Calculated properties

Crystal; Case; Theory; Remark; Result
dissociation of adsorbed HCOOH into adsorbed HCOO and H on F-precovered Mo(110) (10.7 F atoms per nm²); simulation cell of 1.12 nm² in the surface plane; r²SCAN+rVV10//rev-vdW-DF2; "not checked against measurements; the layer rearranges into a higher form than its reference, and a lower one may exist; the layer has a lower arrangement that the search missed"; reaction energy at infinite separation of the adsorbed species -1.11 eV
methylated a-SiO2 (SiOCH model) with 2.8 Si-CH3 and 1.4 OH per nm²; reaction PH3 → PH2* + H* (with the H going to the surface's O, opening one of the surface's Si-O bonds), lateral cell area: 1.45 nm²; HSE06-D3(BJ)//r²SCAN+rVV10; "not checked against measurements; one patch of a glass that a learned potential made; the slab may have a lower form"; adsorbed-product state energy with respect to the isolated reactants 1.26 eV
clean ruthenium (0001) surface; "reaction MoO2Cl2 → MoOCl2* + O* at a full inhibitor layer of bis(dimethylamino)dimethylsilane (bound by SiMe2(NMe2)2 → SiC6H17N2* + ½ H2; 1.9 per nm²), lateral cell area: 1.57 nm²"; rev-vdW-DF2//r²SCAN+rVV10; "not checked against measurements; the inhibitors move aside, over an unknown barrier"; adsorbed-product state energy with respect to the isolated reactants -1.84 eV
Cl-capped silicon (100)-(2×1) surface, one Cl on each atom of the dimers; reaction Cl* + Si2H6 → SiH3* + SiH3Cl, lateral cell area: 1.18 nm²; r²SCAN+rVV10; not checked against measurements; ΔE_rxn (separated reactants → separated products) -0.30 eV
surface reaction OBO_ads → BO_ads + O_ads on single-crystal Ir(111); -; rev-vdW-DF2; not checked against measurements; reaction energy at infinite separation of the adsorbed species 0.59 eV
amorphous Si3N4 with 4.3×10¹⁴ cm⁻² NH2 and 4.3×10¹⁴ cm⁻² NH; "reaction N-H* + MoCl5 → N-MoCl4* + HCl at a full inhibitor layer of benzotriazole (bound by benzotriazole + NH2* → C6H4N3* + NH3; 3.4 per nm²), lateral cell area: 1.16 nm²"; HSE06-D3(BJ)//r²SCAN+rVV10; "not checked against measurements; its edge-sharing tetrahedra may be unusually reactive; one patch of a glass that a learned potential made; other bonds change too; the by-product is still bonded; the slab has a lower form"; reaction energy from separated reactants to an intermediate with the byproduct still bound 0.38 eV
the reaction Rh(acac)(CO)2* → Rh(CO)2* + acac* on Rh(111); acac: acetylacetonate; RPBE//rev-vdW-DF2; this method puts whole depositions too far uphill; reaction energy at infinite separation of the adsorbed species 0.41 eV
*CH3NH2 → *CH3 + *NH2 on the Si-terminated (110) facet of Mo3Si; -; rev-vdW-DF2; not checked against measurements; reaction energy at infinite separation of the adsorbed species -0.45 eV